SrCu2O2 (Immm), neutral Cu vacancy by r²SCAN => change of the net moment by a vacancy 0.87 μB
Al38VN39 (P31m) by r²SCAN => bulk modulus 209 GPa
Sr15SiO16 (R3m) by r²SCAN => bulk modulus 79 GPa
CuTiSe2 (R3m) by r²SCAN => volume 20 Å³ per atom
Sc2ZnSbBr (R-3m), spin polarization neglected by r²SCAN => volume 25 Å³ per atom
CsBe2Al7V2O18 (R-3m) by r²SCAN => volume 11 Å³ per atom
Y6Ge4SiTe (Pmmn) by r²SCAN => bulk modulus 75 GPa
Ni8Nb15WO48 (P1) by r2SCAN+U => calculated band gap 1.7 eV
Pr3SmPd2Sn2O14 (C2/m) by r²SCAN => density 7.11 g/cm³, energy above competing phases 13 meV/atom
Fe8GaGe2 (Immm) by r²SCAN => largest atomic moment 2.65 μB, magnetisation 1.66 T, size of the spin polarisation at Fermi level 10 %, lead of parallel spins over the best other order 53 meV per magnetic atom
Ba2CdTeO6 (I4/m) by r2SCAN+rVV10 => formation energy -2.3 eV per atom
Sc23SnSe24S24 (P-1) by HSE => calculated band gap 0.4 eV